First-principles data

We ran r2SCAN ΔSCF on an O atom (neighbours Zn at 1.94 Å (which has 4 O), Zn at 1.98 Å (4 O), In at 2.04 Å (5 O); 3.44 Å from the defect) at interstitial H (charge -1; as H on metal; nearest metals Zn at 1.7 Å, In at 1.9 Å, Zn at 2.8 Å, Zn at 3.0 Å and Zn at 3.4 Å) in amorphous In-Zn oxide (In:Zn = 2:1) (remark: not checked against measurements; a learned potential made the glass; usually not the lowest form at this charge; includes a lasting rearrangement of the glass; without the cell's charged background, about 0.2 eV higher per unit of positive charge) and found that its O 1s BE shift vs. mean O BE of the defect-free film is -0.10 eV. When an O atom (bonded to 2 Si at 1.61 to 1.63 Å with an angle of 147°; 2.5 Å from the defect's centre; 1.0 Å into the amorphous SiO2 from the Si0.75Ge0.25/SiO2 interface at the channel's upper face) at an O vacancy with added F (charge +1; at the Si0.75Ge0.25/SiO2 interface at the channel's upper face) in a stack of HfO₂/SiO₂ on (001) Si₀.₇₅Ge₀.₂₅ coherently strained to silicon is calculated with HSE06 ΔSCF (remark: atoms' shifts narrowly missed their lab check; one small model of the interface; the alloy is an ordered stand-in), the O 1s binding energy shift with respect to the average peak position within the amorphous SiO₂ on top of the channel without the defect is 0.21 eV. We ran HSE06 ΔSCF on r2SCAN geometries on an O atom (of a hydroxyl; neighbours Zn at 2.08 Å (which has 4 O), In at 2.17 Å (6 O), Zn at 2.21 Å (6 O); H at 0.972 Å; 0.97 Å from the defect) at interstitial H (charge +1; as a hydroxyl; nearest metals Zn at 2.5 Å, In at 2.6 Å, Zn at 2.7 Å, Ga at 2.9 Å and Zn at 2.9 Å) in amorphous mixed oxide of indium, gallium and zinc in the atomic proportions 2:1:1 (remark: a learned potential made the glass; includes a lasting rearrangement of the glass; without the cell's charged background, about 0.2 eV higher per unit of positive charge) and found that its O 1s BE shift vs. mean O BE of the defect-free film is 1.83 eV. When an O atom (neighbours Zn at 1.97 Å (which has 4 O), Zn at 1.97 Å (4 O), Zn at 2.03 Å (5 O), In at 2.26 Å (6 O); 3.99 Å from the defect) at an O vacancy holding one H (charge -1; as H on metal; the missing O was bonded to 4 In; nearest metals In at 1.5 Å, In at 2.1 Å, In at 2.2 Å, In at 2.5 Å and Zn at 3.7 Å) in amorphous mixed oxide of indium, gallium and zinc in the atomic proportions 5:1:6 is calculated with r2SCAN ΔSCF (remark: not checked against measurements; a learned potential made the glass; it may ionize in a larger cell; metals trap two of the electrons, and in HSE06 such forms are almost never as stable as charge +1; without the cell's charged background, about 0.2 eV higher per unit of positive charge), the O 1s BE shift vs. mean O BE of the defect-free film is -0.19 eV. We ran HSE06 ΔSCF on r2SCAN geometries on an O atom (neighbours Ga at 1.89 Å (which has 4 O), Ga at 1.94 Å (5 O), Ga at 1.95 Å (4 O); 3.29 Å from the defect) at an O vacancy (charge +2; the missing O was bonded to 1 In and 2 Ga; nearest metals Ga at 2.1 Å, Ga at 2.3 Å, In at 3.2 Å, In at 3.4 Å and Ga at 3.5 Å) in amorphous mixed oxide of indium, gallium and zinc in the atomic proportions 1:2:1 (remark: not checked against measurements; a learned potential made the glass; the structure isn't a minimum in HSE06; includes a lasting rearrangement of the glass; without the cell's charged background, about 0.2 eV higher per unit of positive charge) and found that its O 1s BE shift vs. mean O BE of the defect-free film is 0.89 eV. When a surface O atom (bonded to H and 3 La; donating an H bond to O; 0.8 Å below the adsorbate-free surface's top heavy atom) beside reacted HCOOH (split into CHO2 (on La) and H (on O)) on hydroxylated hexagonal La₂O₃(0001) with a surface OH concentration of 10.0 × 10¹⁴ cm⁻² (coverage 0.83 per nm²) is calculated with HSE06 ΔSCF on r2SCAN+rVV10 geometries (remark: its lab check passed, but had no case like this; one of several forms of this termination; the surface is metastable, as it has a lower form; the substrate's O line converged slowly; other products may be lower; a little less sure, as it converged slowly), the O 1s CLS relative to the substrate component is 1.80 eV. We ran r2SCAN ΔSCF on r2SCAN+rVV10 geometries on an O atom (bonded to C and Hf, and to Al of the surface) of intact adsorbed Hf(OEt)4 on amorphous Al2O3 with 7.2 OH per nm² (coverage 0.45 per nm²) (remark: not checked against measurements; one small patch, and a learned potential made the glass; the surface is metastable, as it has a lower form; a bond of the surface opens) and found that its core-level O 1s binding-energy shift (relative to O bonded to C and Hf in gaseous Hf(OEt)4, a mean over 4 such atoms) is -0.44 eV, its initial-state part of the O 1s shift (relative to O bonded to C and Hf in gaseous Hf(OEt)4, a mean over 4 such atoms) is 0.13 eV and its final-state (screening) part of the O 1s shift (relative to O bonded to C and Hf in gaseous Hf(OEt)4, a mean over 4 such atoms) is -0.57 eV. When an O atom (bonded to 1 C at 1.24 Å and 1 In at 2.28 Å with an angle of 128°; bonded to the added C; 1.5 Å into the amorphous InGaZn4O7 from the interface) at C on O's site with added H (charge +7; 2.8 Å into the amorphous InGaZn4O7 from the interface) in a stack of bilayer of a-Al₂O₃ on top of a-InGaZn₄O₇ is calculated with PBEsol ΔSCF on HSE06 geometries (remark: atoms' shifts narrowly missed their lab check; one small model of the interface; includes a wider rearrangement of the stack; an unsure alignment; atoms move off their sites), the ΔBE (O 1s, same atom, with defect minus without) is 2.12 eV, the O 1s core-level shift in the initial-state approximation, with respect to the same atom in the absence of the defect is 2.07 eV and the final-state (screening) contribution to the O 1s binding energy shift relative to the same atom in the defect-free structure is 0.05 eV. We ran r2SCAN ΔSCF on r2SCAN+rVV10 geometries on an O atom (in C3CoO3; bonded to C, and to Ti of the surface; O-C 1.23 Å, O-surface Ti 2.11 Å) of reacted Co(CO)3(NO) (split into C3CoO3 (on Si and Ti), N (on Si and Ti) and O (on Si and Ti)) on TiSi₂(001) (Strukturbericht C54, clean surface) (coverage 0.64 per nm²) (remark: not checked against measurements; the thin slab distorts; the surface is metastable, as it has a lower form; other products may be lower) and found that its ΔBE(O 1s) vs. O bonded to C in Co(CO)₃(NO)(g) (adsorbate-free surface work function Φ added) is -4.39 eV, its O 1s BE shift, initial-state part (adsorbate-free surface WF added, reference: O bonded to C in gas-phase Co(CO)₃(NO)) is -1.15 eV and its electronic relaxation part of the work-function-corrected oxygen 1s XPS shift vs. O attached to C in Co(CO)₃(NO) vapour (Φ of the adsorbate-free surface added) is -3.24 eV. When the Ga_Zr–Ga_Zr pair in monoclinic ZrO₂ in P2₁/c (charge -2, atom: O with 1 Ga at 1.96 Å and 2 Zr at 2.14 to 2.17 Å, 2.0 Å from the defect) is calculated with PBEsol ΔSCF on r2SCAN geometries (remark: such values missed their lab check), the ΔE_B(O 1s) relative to the same site in the perfect lattice is -0.77 eV and the O 1s core-level shift with respect to the site-averaged pristine bulk value is -0.54 eV. We ran HSE06 ΔSCF on r2SCAN geometries on an O atom (of a hydroxyl; neighbours Zn at 2.05 Å (which has 4 O), Zn at 2.10 Å (5 O), In at 2.30 Å (6 O); H at 0.969 Å; 0.97 Å from the defect) at interstitial H (charge +1; as a hydroxyl; nearest metals Zn at 2.4 Å, Zn at 2.5 Å, Zn at 2.6 Å, Zn at 2.7 Å and In at 2.7 Å) in a-InZnO (In:Zn = 1:2) (remark: a learned potential made the glass; without the cell's charged background, about 0.2 eV higher per unit of positive charge) and found that its O 1s BE shift vs. mean O BE of the defect-free film is 2.03 eV. When an O atom (bonded to 2 Ge at 1.77 to 1.80 Å with an angle of 134°; 3.5 Å from the defect's centre; 0.3 Å into the Ge from the interface) at a Ge dangling bond (backed by three Ge) (charge -1; 2.0 Å into the Ge from the interface) in a stack of GeO₂ on (001) germanium (model 2) is calculated with PBEsol ΔSCF on HSE06 geometries (remark: atoms' shifts narrowly missed their lab check; one small model of the interface; includes this model's interface dipole), the E_B − ⟨E_B⟩ for O 1s (average taken inside the amorphous GeO₂ without the defect) is -1.52 eV, the O 1s core-level shift in the initial-state approximation, relative to the average for atoms inside the amorphous GeO₂ in the absence of the defect is -0.30 eV and the O 1s final-state shift, referenced to the mean peak position in the interior of the pristine amorphous GeO₂ is -1.22 eV. When an O atom (bonded to 1 H at 1.00 Å, 1 Ga at 1.86 Å and 2 Zn at 2.13 to 2.28 Å; bonded to the added H; 6.8 Å into the amorphous InGaZnO4 from the interface) at W on Ga's site with added H (charge +4; 6.8 Å into the amorphous InGaZnO4 from the interface) in a stack of bilayer of a-SiO₂ on top of a-InGaZnO₄ is calculated with r2SCAN ΔSCF on HSE06 geometries (remark: atoms' shifts narrowly missed their lab check; one small model of the interface; includes a wider rearrangement of the stack; an unsure alignment), the E_B − ⟨E_B⟩ for O 1s (average taken inside the amorphous InGaZnO₄ without the defect) is 2.64 eV. When an O atom (bonded to 1 Si at 1.60 Å and 1 Ti at 1.82 Å with an angle of 155°; bonded to the added Ti; 3.8 Å into the amorphous SiO2 from the electrode's outer plane) at Ti on Si's site (2.6 Å into the amorphous SiO2 from the electrode's outer plane) in a stack of amorphous SiO2 between Ru(0001) electrodes with 1.1 more O per nm² is calculated with r2SCAN ΔSCF (remark: atoms' shifts narrowly missed their lab check; one small model of the interface; the shift's zero is unsure by a few tenths of an eV), the ΔBE(O 1s) vs. the defect-free a-SiO₂ average at 3–5.5 Å from the metal is -1.48 eV. When an O atom (neighbours Zn at 1.89 Å (which has 4 O), Zn at 2.02 Å (4 O), Ga at 2.02 Å (5 O), Zn at 2.03 Å (4 O); 3.12 Å from the defect) at an O vacancy with one H 3.6 Å away (charge -1; as H on metal; the missing O was bonded to 4 Zn; the metals nearest to the vacant site are Zn at 1.6 Å, In at 1.6 Å, Zn at 1.9 Å, Zn at 3.3 Å and Zn at 3.5 Å) in amorphous In-Ga-Zn oxide (In:Ga:Zn = 1:3:6) is calculated with r2SCAN ΔSCF (remark: not checked against measurements; a learned potential made the glass; metals trap two of the electrons, and in HSE06 such forms are almost never as stable as charge +1; without the cell's charged background, about 0.2 eV higher per unit of positive charge), the O 1s BE shift vs. mean O BE of the defect-free film is -0.37 eV. We ran r2SCAN ΔSCF on a hydroxyl's O at interstitial H (charge -1; with two electrons trapped on metals) in a-InGaO (In:Ga = 1:2) (remark: a learned potential made the glass; without the cell's charged background, about 0.2 eV higher per unit of positive charge; some sites may ionize in a larger cell; some sites aren't minima in HSE06; most sites include a lasting rearrangement of the glass; most sites are probably less stable than at charge +1) and found that its average O 1s BE shift for the 11 sites with 1 In and 1 Ga nearest neighbors (vs. the O mean in the defect-free film) is 0.86 eV and its average O 1s BE shift for the 7 sites with 1 In and 2 Ga nearest neighbors (vs. the O mean in the defect-free film) is 1.07 eV. We ran HSE06 ΔSCF on an O atom (bonded to 3 Al at 1.77 to 1.97 Å; 2.3 Å from the defect's centre; 5.2 Å into the amorphous Al2O3 from the interface) at an O vacancy (charge +2; 6.7 Å into the amorphous Al2O3 from the interface) in a stack of Al₂O₃-covered Si(001) (remark: atoms' shifts narrowly missed their lab check; one small model of the interface; includes a wider rearrangement of the stack; atoms move off their sites) and found that its ΔBE (O 1s, same atom, with defect minus without) is 0.72 eV. When an O atom (neighbours Ga at 1.88 Å (which has 5 O), Ga at 1.98 Å (6 O), In at 2.18 Å (5 O), In at 2.50 Å (4 O); 2.75 Å from the defect) at an O vacancy (charge 0; the missing O was bonded to 4 In; nearest metals In at 1.6 Å, In at 2.2 Å, In at 2.2 Å, In at 2.6 Å and In at 3.6 Å) in a-InGaO (In:Ga = 2:1) is calculated with LAK ΔSCF on r2SCAN geometries (remark: not checked against measurements; a learned potential made the glass), the O 1s BE shift vs. mean O BE of the defect-free film is -0.08 eV. We ran LAK ΔSCF on r2SCAN geometries on an O atom (neighbours Zn at 1.89 Å (which has 4 O), In at 2.04 Å (4 O), In at 2.20 Å (6 O)) in amorphous mixed oxide of indium, gallium and zinc in the atomic proportions 2:3:1 (defect-free, quenched sample 3) (remark: not checked against measurements; a learned potential made the glass) and found that its O 1s BE shift vs. mean O BE of the defect-free film is -0.84 eV. We ran r2SCAN ΔSCF on HSE06 geometries on an added O atom (bonded to 3 Si at 1.78 to 1.85 Å; 1.5 Å into the 4H-SiC from the interface at the Si face (0001) of 4H-SiC) at a regular C-C bond with added O (charge +2; 0.9 Å into the 4H-SiC from the interface at the Si face (0001) of 4H-SiC) in a stack of SiO₂ on the polar planes of SiC (4H polytype, model 4) (remark: atoms' shifts narrowly missed their lab check; one small model of the interface; atoms move off their sites; the passivant doesn't stay bonded at the defect; a bond of the stack has broken; the named bond stays whole, and another breaks; includes this model's interface dipole) and found that its E_B − ⟨E_B⟩ for O 1s (average taken inside the amorphous SiO₂ without the defect) is 1.57 eV. We ran r2SCAN ΔSCF on an O atom (neighbours Zn at 1.95 Å (which has 4 O), In at 2.07 Å (5 O), In at 2.13 Å (5 O); 3.56 Å from the defect) at an O vacancy (charge 0; the missing O was bonded to 1 In and 3 Zn; nearest metals In at 1.5 Å, Zn at 1.9 Å, Zn at 2.2 Å, Zn at 2.9 Å and Zn at 3.3 Å) in a-InZnO (In:Zn = 1:1) (remark: not checked against measurements; a learned potential made the glass) and found that its O 1s BE shift vs. mean O BE of the defect-free film is -0.43 eV. We ran r2SCAN ΔSCF on an O atom (neighbours In at 2.00 Å (which has 5 O), In at 2.07 Å (5 O), In at 2.12 Å (5 O)) in amorphous In2O3 (defect-free, quenched sample 5) (remark: not checked against measurements; a learned potential made the glass) and found that its O 1s BE shift vs. mean O BE of the defect-free film is -0.06 eV. We ran PBEsol ΔSCF on HSE06 geometries on an O atom (bonded to 1 P at 1.63 Å and 1 Si at 1.63 Å with an angle of 126°; bonded to the added P; 4.4 Å into the amorphous SiO2 from the other interface) at a Si dangling bond (backed by three O) with P in place of the Si (charge 0; 5.9 Å into the amorphous SiO2 from the interface) in a stack of nitrided Si(001)/SiO₂ stack (remark: atoms' shifts narrowly missed their lab check; one small model of the interface) and found that its ΔBE (O 1s, same atom, with defect minus without) is 0.08 eV, its O 1s core-level shift in the initial-state approximation, with respect to the same atom in the absence of the defect is 0.38 eV and its final-state (screening) contribution to the O 1s binding energy shift relative to the same atom in the defect-free structure is -0.30 eV. When Re_Ga in β-Ga₂O₃ (charge +4, on the Ga site with 4 O at 1.84 to 1.87 Å, atom: O with 1 Re at 1.75 Å, 1.7 Å from the defect) is calculated with PBEsol ΔSCF on r2SCAN geometries (remark: such values missed their lab check; less sure, as charge may have moved towards the hole), the ΔE_B(O 1s) relative to the same site in the perfect lattice is 2.93 eV and the O 1s core-level shift with respect to the site-averaged pristine bulk value is 2.71 eV. We ran LAK ΔSCF on r2SCAN geometries on an O atom (of a hydroxyl; neighbours Ga at 1.96 Å (which has 5 O), Ga at 1.97 Å (5 O); H at 0.974 Å; 0.97 Å from the defect) at interstitial H (charge -1; as a hydroxyl; nearest metals Ga at 2.4 Å, Ga at 2.5 Å, Ga at 2.5 Å, Ga at 2.7 Å and Ga at 2.9 Å) in a-GaZnO (Ga:Zn = 5:1) (remark: a learned potential made the glass; metals trap two of the electrons; includes a lasting rearrangement of the glass; without the cell's charged background, about 0.2 eV higher per unit of positive charge) and found that its O 1s BE shift vs. mean O BE of the defect-free film is 1.07 eV. When an O atom (bonded to 4 Al at 1.82 to 1.99 Å; 4.8 Å from the defect's centre; 1.6 Å into the amorphous Al2O3 from the interface) at an O vacancy with added 2 F (charge 0; 1.8 Å into the amorphous Al2O3 from the interface) in a stack of bilayer of a-Al₂O₃ on top of a-SiO₂ is calculated with HSE06 ΔSCF (remark: atoms' shifts narrowly missed their lab check; one small model of the interface; includes a wider rearrangement of the stack), the ΔBE (O 1s, same atom, with defect minus without) is 0.45 eV. When Wᵢ in monoclinic HfO₂ (charge 0, atom: O with 3 Hf at 2.13 to 2.17 Å and 1 W at 2.17 Å, 2.2 Å from the defect) is calculated with HSE06 ΔSCF on r2SCAN geometries (remark: such values missed their lab check; the ground state's spin is unsure), the ΔE_B(O 1s) relative to the same site in the perfect lattice is 0.50 eV and the O 1s core-level shift with respect to the site-averaged pristine bulk value is 0.24 eV. When an O atom (neighbours Zn at 1.91 Å (which has 4 O), Zn at 1.98 Å (5 O), Zn at 2.05 Å (5 O), In at 2.21 Å (6 O); 3.62 Å from the defect) at an O vacancy holding two H (charge 0; as two H on metals; the missing O was bonded to 2 In and 2 Zn; nearest metals Zn at 1.9 Å, In at 2.2 Å, In at 2.5 Å, Zn at 2.7 Å and Zn at 3.6 Å) in a-InZnO (In:Zn = 1:5) is calculated with HSE06 ΔSCF on r2SCAN geometries (remark: not checked against measurements; a learned potential made the glass), the O 1s BE shift vs. mean O BE of the defect-free film is -0.47 eV. We ran HSE06 ΔSCF on an O atom (bonded to 2 Zr at 1.97 to 2.00 Å with an angle of 142°; 5.4 Å from the defect's centre; 5.1 Å into the amorphous ZrO2 from the other interface) at an O vacancy (charge 0; 1.8 Å into the amorphous ZrO2 from the interface) in a stack of amorphous ZrO2 on amorphous Al2O3 (remark: atoms' shifts narrowly missed their lab check; one small model of the interface) and found that its ΔBE (O 1s, same atom, with defect minus without) is -0.06 eV. We ran HSE06 ΔSCF on r2SCAN geometries on an O atom (of a hydroxyl; neighbours Ga at 1.92 Å (which has 4 O), Ga at 1.98 Å (4 O); H at 0.977 Å; 0.98 Å from the defect) at interstitial H (charge +1; as a hydroxyl; nearest metals Ga at 2.4 Å, Ga at 2.5 Å, Ga at 2.5 Å, Ga at 2.6 Å and In at 3.2 Å) in a-InGaO (In:Ga = 1:1) (remark: a learned potential made the glass; without the cell's charged background, about 0.2 eV higher per unit of positive charge) and found that its O 1s BE shift vs. mean O BE of the defect-free film is 1.87 eV. We ran PBEsol ΔSCF on r2SCAN geometries on the Al_Y–Oᵢ pair in cubic Y₂O₃ (charge +2, on the Y site with 6 O at 2.25 to 2.33 Å, atom: O with 2 O at 1.46 to 1.47 Å and 1 Al at 1.93 Å, part of the defect) (remark: such values missed their lab check; less sure, as charge may have moved towards the hole) and found that its E_B(O 1s) − E_B(O 1s, perfect crystal) is 6.26 eV. We ran r2SCAN ΔSCF on HSE06 geometries on an O atom (bonded to 1 H at 0.97 Å and 2 Hf at 2.03 to 2.18 Å; bonded to the added H; 0.1 Å into the monoclinic HfO2 from the interface) at an O vacancy with added 2 H (charge +4; 0.5 Å into the amorphous SiO2 from the interface) in a stack of monoclinic HfO2(001) on amorphous SiO2 (remark: atoms' shifts narrowly missed their lab check; one small model of the interface; atoms move off their sites; the passivant doesn't stay bonded at the defect) and found that its O 1s core-electron binding energy (CEBE) minus its mean inside the monoclinic HfO₂ without the defect is 2.94 eV.